Simulation summary

With r2SCAN, we obtain for Nb4GeB (space group P4/mcc) a B 2p orbital occupancy per atom of 2.5 and a normalized first moment of the occupied B 2p projected density of states about E_F of -3.16 eV.